Simulation summary

Sr$_4$BiO$_7$ [#4] was studied in DFT (r2SCAN), where its gain of a spin spiral over the lowest collinear order equals 0.0 meV per magnetic atom, its angle from collinear of the spiral's nearest spins that turn equals 0.00 ° and its twist of the spin spiral equals 0 ° per nm. Ca$_2$Mn$_2$As$_2$PH [#63] was studied in DFT (r2SCAN), where its gain of a spin spiral over the lowest collinear order equals 10.8 meV per magnetic atom, its twist of the spin spiral equals 248 ° per nm, its period of the spin spiral equals 14 Å and its angle from collinear of the spiral's nearest spins that turn equals 59 °. Within DFT (r2SCAN), MnCo$_2$Ga$_8$ [#65] is found to have a gain of a spin spiral over the lowest collinear order of 0.0 meV per magnetic atom, an angle from collinear of the spiral's nearest spins that turn of 0.00 ° and a twist of the spin spiral of 0 ° per nm. Within DFT (r2SCAN), MnCoGa [#164] is found to have a gain of a spin spiral over the lowest collinear order of 0.0 meV per magnetic atom, a twist of the spin spiral of 0 ° per nm, an angle from collinear of the spiral's nearest spins that turn of 0.00 ° and a share of a twist's cost that competing couplings take away of 10 %. Mn$_{14}$CoGe [#221] was studied in DFT (r2SCAN), where its gain of a spin spiral over the lowest collinear order equals 0.0 meV per magnetic atom, its twist of the spin spiral equals 0 ° per nm, its angle from collinear of the spiral's nearest spins that turn equals 0.00 ° and its share of a twist's cost that competing couplings take away equals 30 %. LiNiMnRuO6 [R3] was studied in r²SCAN+U, where its gain of a spin spiral over the lowest collinear order equals 0.0 meV per magnetic atom, its twist of the spin spiral equals 0 ° per nm, its angle from collinear of the spiral's nearest spins that turn equals 0.00 ° and its share of a twist's cost that competing couplings take away equals 0.00 %. Within r²SCAN+U, BaNi(SeO$_4$)$_2$ [#148] is found to have a gain of a spin spiral over the lowest collinear order of 0.0 meV per magnetic atom, an angle from collinear of the spiral's nearest spins that turn of 0.00 ° and a twist of the spin spiral of 0 ° per nm. Fe$_2$MoO$_6$ [#14] was studied in r²SCAN+U, where its gain of a spin spiral over the lowest collinear order equals 1.0 meV per magnetic atom. CuZnO$_2$ [#12] was studied in DFT (r2SCAN), where its gain of a spin spiral over the lowest collinear order equals 0.7 meV per magnetic atom, its twist of the spin spiral equals 297 ° per nm, its period of the spin spiral equals 12 Å and its angle from collinear of the spiral's nearest spins that turn equals 85 °. Cu$_2$NiCl$_6$ [#12] was studied in r²SCAN+U, where its gain of a spin spiral over the lowest collinear order equals 0.9 meV per magnetic atom, its twist of the spin spiral equals 149 ° per nm, its period of the spin spiral equals 24 Å and its angle from collinear of the spiral's nearest spins that turn equals 50 °. CuV3O8 [P-1] was studied in DFT (r2SCAN), where its gain of a spin spiral over the lowest collinear order equals 0.0 meV per magnetic atom, its share of a twist's cost that competing couplings take away equals 15 %, its angle from collinear of the spiral's nearest spins that turn equals 0.00 ° and its twist of the spin spiral equals 0 ° per nm. Within r²SCAN+U, ZnFeIn2Ga2O7N [P3m1] is found to have a gain of a spin spiral over the lowest collinear order of 24.4 meV per magnetic atom, a twist of the spin spiral of 724 ° per nm, a period of the spin spiral of 5 Å and an angle from collinear of the spiral's nearest spins that turn of 60 °. Co$_5$Al [#189] was studied in DFT (r2SCAN), where its gain of a spin spiral over the lowest collinear order equals 0.0 meV per magnetic atom, its share of a twist's cost that competing couplings take away equals 10 %, its angle from collinear of the spiral's nearest spins that turn equals 0.00 ° and its twist of the spin spiral equals 0 ° per nm. FeCoAs2 [Cm] was studied in DFT (r2SCAN), where its gain of a spin spiral over the lowest collinear order equals 0.0 meV per magnetic atom, its twist of the spin spiral equals 0 ° per nm, its angle from collinear of the spiral's nearest spins that turn equals 0.00 ° and its share of a twist's cost that competing couplings take away equals 45 %. Within r²SCAN+U, MgNiMnO$_4$ [#51] is found to have a gain of a spin spiral over the lowest collinear order of 0.7 meV per magnetic atom, a twist of the spin spiral of 62 ° per nm, a period of the spin spiral of 58 Å and an angle from collinear of the spiral's nearest spins that turn of 77 °. FeMoF$_6$ [#74] was studied in r²SCAN+U, where its gain of a spin spiral over the lowest collinear order equals 2.2 meV per magnetic atom, its twist of the spin spiral equals 255 ° per nm, its period of the spin spiral equals 14 Å and its angle from collinear of the spiral's nearest spins that turn equals 85 °. Within r²SCAN+rVV10, CrNb2Se4 [C2/m] is found to have a gain of a spin spiral over the lowest collinear order of 0.0 meV per magnetic atom, a twist of the spin spiral of 0 ° per nm and an angle from collinear of the spiral's nearest spins that turn of 0.00 °. Within r²SCAN+U, VO2 [Pmma] is found to have a gain of a spin spiral over the lowest collinear order of 0.0 meV per magnetic atom, a twist of the spin spiral of 0 ° per nm, an angle from collinear of the spiral's nearest spins that turn of 0.00 ° and a share of a twist's cost that competing couplings take away of 10 %. Within DFT (r2SCAN), Y$_4$Mn$_3$Co$_3$Al$_2$ [#12] is found to have a gain of a spin spiral over the lowest collinear order of 0.0 meV per magnetic atom, a twist of the spin spiral of 0 ° per nm, an angle from collinear of the spiral's nearest spins that turn of 0.00 ° and a share of a twist's cost that competing couplings take away of 5 %. Cu$_3$PdO$_4$ [#69] was studied in r²SCAN+U, where its gain of a spin spiral over the lowest collinear order equals 0.0 meV per magnetic atom, its twist of the spin spiral equals 0 ° per nm, its angle from collinear of the spiral's nearest spins that turn equals 0.00 ° and its share of a twist's cost that competing couplings take away equals 130 %. FeGaAlRhO$_6$ [#156] was studied in r²SCAN+U, where its gain of a spin spiral over the lowest collinear order equals 0.0 meV per magnetic atom, its angle from collinear of the spiral's nearest spins that turn equals 0.00 ° and its twist of the spin spiral equals 0 ° per nm. CuV$_4$O$_{11}$ [#8] was studied in r²SCAN+U, where its gain of a spin spiral over the lowest collinear order equals 0.0 meV per magnetic atom, its angle from collinear of the spiral's nearest spins that turn equals 0.00 ° and its twist of the spin spiral equals 0 ° per nm. YCoSn [#129] was studied in DFT (r2SCAN), where its gain of a spin spiral over the lowest collinear order equals 0.0 meV per magnetic atom, its twist of the spin spiral equals 0 ° per nm and its angle from collinear of the spiral's nearest spins that turn equals 0.00 °. Fe$_2$AlGe [#139] was studied in DFT (r2SCAN), where its gain of a spin spiral over the lowest collinear order equals 0.0 meV per magnetic atom, its twist of the spin spiral equals 0 ° per nm, its angle from collinear of the spiral's nearest spins that turn equals 0.00 ° and its share of a twist's cost that competing couplings take away equals 65 %. Within r²SCAN+U, tenorite (cupric oxide) is found to have a gain of a spin spiral over the lowest collinear order of 0.0 meV per magnetic atom, an angle from collinear of the spiral's nearest spins that turn of 0.00 ° and a twist of the spin spiral of 0 ° per nm. Within DFT (r2SCAN), Sc2Mn2CoGa [C2/m] is found to have a gain of a spin spiral over the lowest collinear order of 0.0 meV per magnetic atom, a twist of the spin spiral of 0 ° per nm, an angle from collinear of the spiral's nearest spins that turn of 0.00 ° and a share of a twist's cost that competing couplings take away of 50 %. Sc$_2$Co$_3$Si$_5$ [#15] was studied in DFT (r2SCAN), where its gain of a spin spiral over the lowest collinear order equals 0.0 meV per magnetic atom, its angle from collinear of the spiral's nearest spins that turn equals 0.00 ° and its twist of the spin spiral equals 0 ° per nm. Within DFT (r2SCAN), ZrMn2Ru3 [P-3m1] is found to have a gain of a spin spiral over the lowest collinear order of 0.0 meV per magnetic atom, a twist of the spin spiral of 0 ° per nm and an angle from collinear of the spiral's nearest spins that turn of 0.00 °. Within DFT (r2SCAN), MnCoAl [#63] is found to have a gain of a spin spiral over the lowest collinear order of 0.0 meV per magnetic atom, a twist of the spin spiral of 0 ° per nm and an angle from collinear of the spiral's nearest spins that turn of 0.00 °. MnFe$_3$In$_4$O$_{12}$ [#51] was studied in r²SCAN+U+rVV10, where its gain of a spin spiral over the lowest collinear order equals 5.4 meV per magnetic atom, its twist of the spin spiral equals 224 ° per nm, its period of the spin spiral equals 16 Å and its angle from collinear of the spiral's nearest spins that turn equals 75 °. Li2Cu3O4 [C2/m] was studied in r²SCAN+U, where its gain of a spin spiral over the lowest collinear order equals 0.9 meV per magnetic atom, its twist of the spin spiral equals 182 ° per nm, its period of the spin spiral equals 20 Å and its angle from collinear of the spiral's nearest spins that turn equals 52 °. Re2PCl13 [P21/m] was studied in r²SCAN+rVV10, where its gain of a spin spiral over the lowest collinear order equals 0.0 meV per magnetic atom, its angle from collinear of the spiral's nearest spins that turn equals 0.00 ° and its twist of the spin spiral equals 0 ° per nm.